Calculated properties

crystal	symmetry	case	method	remark	result
B-Nb2O5	C2/c, no. 15	Nb-site Zn	DFT-r2SCAN	-	minimum Zn–O interatomic distance in charge state -3 1.96 Å; Zn off-site displacement, q = -3 0.07 Å
tetragonal BaTiO3	P4mm, no. 99	Ti-site Zn	DD-RSH-CAM	the perfect host is probably unstable at 0 K; this charge state isn't settled	minimum Zn–O interatomic distance in charge state 0 2.04 Å; Zn off-site displacement, q = 0 0.34 Å